First-principles data

Calculations on chalcopyrite CuBSe2 with HSE yield a magnetization M of 0.00 Bohr magnetons per atom. Calculations on triclinic Sb3AsO6 in P1 with rev-vdW-DF2 yield a magnetization M of 0.00 Bohr magnetons per atom. Calculations on layered perovskite Sr2MoO4 in I4/mmm with r²SCAN+rVV10 yield a magnetization M of 0.00 Bohr magnetons per atom. With r²SCAN+rVV10, we obtain for hexagonal Na2AuBi in P6_3/mmc a magnetization M of 0.00 Bohr magnetons per atom. With r²SCAN, we obtain for tetragonal NaAgF4 in I4/mcm a magnetization M of 0.00 Bohr magnetons per atom. With r²SCAN, we obtain for tetragonal Ac2Hg2TlGa5 in P-4m2 a magnetization M of 0.00 Bohr magnetons per atom. With r²SCAN, we obtain for orthorhombic WNiPt in Imm2 a magnetization M of 0.00 Bohr magnetons per atom. Calculations on rock-salt SnS in Fm-3m with r²SCAN+rVV10 yield a magnetization M of 0.00 Bohr magnetons per atom. With r²SCAN+rVV10, we obtain for tetragonal AgAlSnTe4 in I-4 a magnetization M of 0.00 Bohr magnetons per atom. Calculations on hexagonal Th3Be2Si3F in P-62m with r²SCAN yield a magnetization M of 0.00 Bohr magnetons per atom. With r²SCAN+rVV10, we obtain for tetragonal MgGa2Te4 in I-4 a magnetization M of 0.00 Bohr magnetons per atom. Calculations on NaTaWB6 in Pbam with r²SCAN yield a magnetization M of 0.00 Bohr magnetons per atom.